compound  system  theory  remark  log10 of the gas-surface reaction rate in s⁻¹ per free site at a reactant gas pressure of 1 Torr and 400 °C  log10 of the gas-surface reaction rate in s⁻¹ per free site at a reactant gas pressure of 1 Torr and 600 °C  log10 of the gas-surface reaction rate in s⁻¹ per free site at a reactant gas pressure of 1 Torr and 800 °C  log10 of the gas-surface reaction rate in s⁻¹ per free site at a reactant gas pressure of 1 Torr and 1000 °C  log10[k(400 °C)/s⁻¹], starting from the adsorbed state  log10[k(600 °C)/s⁻¹], starting from the adsorbed state
otherwise H-terminated Si(110)  reaction Si2H6(g) → SiH3* + SiH3* (dissociative adsorption) at two bonded surface atoms (bare Si and bare Si), surface cell area 1.25 nm²  transition-state theory on HSE06-D3(BJ)//r2SCAN+rVV10 with a ωB97M-V cluster correction  r2SCAN+rVV10 missed its lab check on barriers  1.1  1.3  1.5  1.6  8.3  9.3